DFT results

* monoclinic ZrO2 (P21/c), Au on Zr's site, charge +1: DFT-r2SCAN Bader charge of O (one atom 3.5 Å from the defect's centre) -1.30 e, Bader charge of Zr (one atom 3.5 Å from the defect's centre) 2.67 e, Bader charge of Zr (one atom 3.6 Å from the defect's centre) 2.68 e, Bader charge of O (one atom 3.7 Å from the defect's centre) -1.30 e, Bader charge of Zr (one atom 3.7 Å from the defect's centre) 2.66 e, Bader charge of O (one atom 4.3 Å from the defect's centre) -1.34 e
* cubic ZnS, Ge substitutional on Zn, total spin moment of 1 μB in the +1 charge state and 0 μB in the 0 charge state: DD-r2SCAN + one-dimensional multiphonon theory with HSE06 coupling (remark: from an extrapolated curve; other routes probably dominate; such values missed their lab check badly, and real capture can be far faster) direct multiphonon capture cross-section at 300 K (electron capture at charge +1) 3.7e-20 cm²
* TiSi₂ (Cmcm, No. 63), C49, axes ordered a < c < b, [100] uniaxial tension, transverse and shear stresses relaxed: RPBE (remark: the same calculation in r2SCAN missed its lab check; in r2SCAN an instability sets in before the peak) ideal tensile strength (first peak of the true stress) 20.5 GPa
* solid Ho(O2CtBu)3, chain structure, space group P63/m, an ordered model of a disordered crystal: PBE0-D4//rev-vdW-DF2 (remark: the same calculation in rev-vdW-DF2 missed its lab check on differences between like compounds; melting and decomposition are ignored; this method overstates metal-organics' vapor pressures, on average over tenfold; the volume may be wrong, to judge by measurements; a very soft mode may overstate the entropy and pressure) log10 of the vapor pressure in Pa (25 °C) -21.1, log10 of the vapor pressure in Pa (375 °C) 1.5, log10 of the vapor pressure in Pa (425 °C) 2.8, log10 of the vapor pressure in Pa (475 °C) 4.0, sublimation temperature at a vapor pressure of 1 Torr 671 K
* Ta(110) (clean surface), C atom (in CH3; bonded to 3 H, and to 3 Ta of the surface; one of 2 alike) of reacted InMe3 (split into CH3In (on Ta) and 2 × CH3 (on Ta)), areal coverage of 0.81 per square nanometer: r2SCAN+rVV10 (remark: other products may be lower) shortest bond length C-H 1.11 Å, longest bond length C-H 1.12 Å, shortest bond length C-Ta (to the surface) 2.41 Å, longest bond length C-Ta (to the surface) 2.45 Å, height above the adsorbate-free surface's top heavy atom 1.7 Å
* Mn6 adsorbed on clean wurtzite ZnO(10-10), minimum-energy configuration found, non-reacted with the surface: rev-vdW-DF2 (remark: the same calculation in r2SCAN+rVV10 missed its lab check; a larger cell may hold a lower, longer shape; rests on an intact structure that is metastable against reacting with the surface) energy to split into adsorbed clusters of 4 and 2 atoms 0.03 eV, energy to split into adsorbed clusters of 3 and 3 atoms 0.76 eV
* reactant complex of the protolysis reaction AlH(CH₃)₂ + CH₃C(O)OH → AlH(CH₃C(O)O)(CH₃) + CH₄ in the gas phase, spin singlet: ωB97X-D3(BJ) Al-C distance (bond that the reaction breaks) 2.01 Å, Al-C Mayer bond order (bond that the reaction breaks) 0.91, H-O distance (bond that the reaction breaks) 1.00 Å, H-O Mayer bond order (bond that the reaction breaks) 0.87, Al-O distance (bond that the reaction forms) 1.97 Å, Al-O Mayer bond order (bond that the reaction forms) 0.49
* monolayer NbOFCl in the NbOI₂ structure with alternating Cl and F bridges and metal–metal dimers across the Cl bridges, structure relaxed starting from a polar configuration: DFT-r2SCAN (remark: not checked against measurements; another form is lower than the polar one) valence band maximum relative to the vacuum above -5.932 eV, conduction band minimum relative to the vacuum above -5.001 eV
* amorphous In-Ga-Zn oxide (In:Ga:Zn = 10:1:1), H atom (neighbours In at 1.84 Å (which has 5 O), In at 2.24 Å (4 O); nearest O at 2.68 and 2.77 Å) at an O vacancy holding one H (charge -1; as H on metal; the missing O was bonded to 3 In; nearest metals In at 1.8 Å, In at 2.2 Å, In at 2.2 Å, In at 2.9 Å and In at 3.6 Å): DFT-r2SCAN (remark: such values missed their lab check, which had only other elements; a learned potential made the glass; it may ionize in a larger cell; metals trap two of the electrons, and in HSE06 such forms are almost never as stable as charge +1) quadrupole coupling C_Q of ²H 0.039 MHz, field-gradient asymmetry η 0.48
* Ru/Au(111) (single adatom, B step, triangular microfacet): transition-state theory on PBEsol with r2SCAN+rVV10's prefactor (remark: the same calculation in r2SCAN+rVV10 missed its lab check on barriers; the adatom is metastable, as it's lower once it enters or rearranges the surface; the prefactor is assumed, and may be tenfold off; only a scale, as the barrier is under 3 kT) rate per path of descending the step by exchange (25 °C) 6.9e+11 s⁻¹, rate per path of descending the step by exchange (100 °C) 8.7e+11 s⁻¹, rate per path of descending the step by exchange (250 °C) 1.1e+12 s⁻¹, rate per path of descending the step by exchange (400 °C) 1.3e+12 s⁻¹
* In2O3 (Ia-3) with Se on 6.25% of the In sites (1.9×10²¹ cm⁻³), periodic array of neutral dopants, site beside 6 O, at the undoped r2SCAN lattice, site symmetry 1, no spin-orbit coupling: TASK on r2SCAN geometries (remark: not checked against measurements; another form is close in energy, and other methods may prefer it) computed mean energy of the lowest impurity band in the gap (above the valence band edge) 0.09 eV, computed bottom of the lowest impurity band in the gap (above the valence band edge) 0.05 eV, computed top of the lowest impurity band in the gap (above the valence band edge) 0.15 eV, filling of the lowest impurity band in the gap 100 %, share on Se of the lowest impurity band in the gap 0.0 %, share on Se's neighbors of the lowest impurity band in the gap 33 %
* bare Mo(110), band of the Si-H stretch of SiH bonded to three Mo (one mode per cell) at the reacting site before the step SiH3* → SiH2* + H* (earlier: SiH4 dissociates at its bond to H), 1.1 nm² cell: DFT-PBEsol (remark: not checked against measurements) infrared intensity (per cell, field normal to the surface) 29 km/mol
* a-Ga-Zn-O (cation ratio Ga:Zn = 5:1), Ga atom (neighbours O at 1.88, 1.90, 1.94 and 1.97 Å; H at 1.74 Å; nearest metal Ga at 2.93 Å; 1.74 Å from the defect) at an O vacancy holding two H (charge 0; as two H on metals; the missing O was bonded to 3 Ga; nearest metals Ga at 1.7 Å, Ga at 1.9 Å, Ga at 2.1 Å, Zn at 2.9 Å and Ga at 3.0 Å): HSE06 ΔSCF on r2SCAN geometries (remark: not checked against measurements; a learned potential made the glass) core-level Ga 2p binding-energy shift (relative to its element's mean in the defect-free film) -0.01 eV
* alpha-Al₂O₃, complex of a Cu interstitial and a N substitutional on O, charge 0, atom: N with 4 Al at 1.85 to 1.97 Å and 1 Cu at 1.92 Å, part of the defect: DFT-r2SCAN Bader charge of N (ground state) -2.21 e
* Ni2Si (Pnma), S migration by the interstitial mechanism, at the highest saddle for diffusion along [010], S next to 6 Ni and 3 Si, host Si displaced off the lattice sites: DFT-r2SCAN (remark: rough, from a coarse k-mesh) relaxation volume 19.5 Å³
* clean Ge(100)-p(2×2) with buckled dimers, one impact of a neutral 15 eV Ar atom, impact along the surface normal, aimed at 0.1 Å from the centre of the broadest gap between the top-lying atoms, b = 1.88 Å relative to Ge 1.6 Å below the top and b = 0.26 Å relative to Ge 3.0 Å below the top, slab at 0 K, depths from the host's highest atom, sign negative above it: r2SCAN molecular dynamics (remark: one trajectory, not a mean) gain in potential energy (at 220.3 fs) 9.36 eV, gain in potential energy (at 556.3 fs) 5.88 eV